Simulation summary

otherwise H-covered Si(110), reaction SiH3Cl(g) → SiH2Cl* + H* (dissociative adsorption) at two bonded surface atoms (bare Si and bare Si), 1.25 nm² cell
functional: r2SCAN+rVV10
ZPE shift of the forward reaction barrier, from the adsorbed state: -0.01 eV
ΔZPE of the transition state relative to the separated reactants: 0.02 eV
zero-point vibrational energy (ZPVE) correction to the adsorption energy of the reactant before it reacts: 0.03 eV
ΔZPE of reaction (separated reactants → product): 0.05 eV